Formula  Space group  Functional  Static dielectric constant
Cs2KP  P63/mmc  r²SCAN+rVV10  12.4